Simulation summary

- Cs2Cr(SO4)2·6H2O [P21/c]: r2SCAN+U quadrupole coupling size (Cr) 21.0 MHz, highest NQR line (Cr) 10.6 MHz, field gradient Vzz (S) -0.86 ×10²¹ V/m², field gradient's asymmetry (S) 0.88, quadrupole coupling size (S) 1.45 MHz, highest NQR line (S) 0.813 MHz